DFT results

[r²SCAN] Ba3Ga4Ge4 (C2/m): mean Bader basin volume (Ba) = 27.9 Å³, mean Bader basin volume (Ga) = 22.5 Å³, mean Bader basin volume (Ge) = 27.5 Å³
[r²SCAN] In2AlCrS6 (C2/c): bulk over shear modulus = 2.27, longitudinal sound speed = 5.43 km/s, transverse sound speed = 2.86 km/s, mean sound speed = 3.20 km/s, Debye temperature = 346 K, minimum lattice thermal conductivity = 0.82 W/(m K)
[HSE] CsHo(SeO4)2 (P-3) (remark: 4f levels left out): computed band gap = 6.24 eV
[r²SCAN] Pu3Pb (Pm-3m): plasma frequency = 2.31 eV, rms Fermi velocity = 1.39 ×10⁵ m/s, resistivity times mean free path = 22.5 ×10⁻¹⁶ Ω m², spin polarisation of current = -18 %
[r²SCAN] Zr3MnRh2 (P4/mmm): formation energy = -0.57 eV per atom
[r2SCAN+rVV10] BaMgAs2 (I4/mmm): nearest neighbours (Mg–As) = 2.65 Å, nearest neighbours (As–As) = 2.99 Å, nearest neighbours (Ba–As) = 3.36 Å
[HSE] K4Na2Si6O15 (C2/c): computed least direct gap = 6.00 eV, computed band gap with spin-orbit coupling = 5.99 eV
[r²SCAN] RhGe2 (C2/m): colour CIELAB (L*) = 77, colour CIELAB (a*) = 0.00, colour CIELAB (b*) = 1, colour CIELAB (C*) = 1
[r²SCAN] TiPdZn (P-3m1): computed band gap = 0.00 eV
[r²SCAN] Ba12SrAg6 (Im-3): magnetisation = 0.011 T, spin polarisation at Fermi level = -9 %
[r2SCAN+rVV10] Fr2LiAcCl6 (Fm-3m): energy above hull = 27 meV/atom, density = 4.68 g/cm³, formation energy with spin-orbit coupling = -2.505 eV/atom
[r2SCAN+rVV10] Sr5OSe4 (I4): hole mass (in the ab plane) = 0.72 m_e, hole mass (along c) = 2.5 m_e
[r²SCAN] Pd4Pt3In (C2/m): states at Fermi level with spin-orbit coupling = 1.10 per eV per atom
[r2SCAN+rVV10] K3Tb2DySe6 (C2/m) (remark: 4f levels left out): computed least direct gap = 2.71 eV
[r²SCAN] U2AsN2 (P-3m1): mean Bader charge (U) = 2.14 e, mean Bader charge (As) = -1.22 e, mean Bader charge (N) = -1.53 e
[r²SCAN] Mn3Pd2Au3 (P-62m): states at the Fermi level = 0.28 per eV per atom
[r²SCAN] tungstic oxide (P4/nmm): gap slope with pressure = 5.1 meV/GPa, computed gap slope with log volume = -0.77 eV, computed least direct gap slope with log volume = -0.88 eV, hydrostatic bulk modulus = 150 GPa; vs experiment: WO3 (P21/c): bulk modulus 27 GPa
[r²SCAN] Ca2RhPd3Sn4 (P-4m2): electrons per atom (filled shells, Sn 5p) = 2.9, band centre from the Fermi level (filled shells, Sn 5p) = -3.07 eV
[r²SCAN] La3Ni3Al2 (Pnma): resistivity times mean free path along worst axis = 32.8 ×10⁻¹⁶ Ω m²
[r2SCAN+SOC] CsBaAsSe4 (P21/m): valence spin splitting = 0.00 meV, valence spin splitting coefficient α = 0.00 eV Å, conduction spin splitting = 0.00 meV, conduction spin splitting coefficient α = 0.00 eV Å
[HSE] Sr3Cu2O6 (I4/mmm): sizes of the largest moments within atomic spheres (Cu) = 0.89 μB, sizes of the largest moments within atomic spheres (O) = 0.38 μB
[r²SCAN] Ni6Zn5Ge (Immm): permittivity at 633 nm (ε1) = -7.9, permittivity at 633 nm (ε2) = 14
[r²SCAN] Sr4PtZr3O12 (P-1): elastic constant (C24) = 4.0 GPa, elastic constant (C25) = 5.7 GPa, elastic constant (C26) = -1.8 GPa, elastic constant (C34) = 9.2 GPa, elastic constant (C35) = -6.2 GPa, elastic constant (C36) = -2.4 GPa
[r2SCAN shifted to the HSE06 gap] LiYMg2S4 (P2/m): refractive index at 589 nm (at 34° from a) = 2.35, refractive index at 589 nm (along b) = 2.37, refractive index at 589 nm (at 16° from c) = 2.41